Calculated properties

Calculations on niobium rhodium tin antimonide (Nb<sub>4</sub>Rh<sub>4</sub>Sn<sub>3</sub>Sb) (space group P-43m, cubic) with MACE-MPA-0 (machine-learned potential) yield a minimum optical phonon frequency ω<sub>min</sub> at the Γ point (imaginary modes negative) of 109.2 cm-1.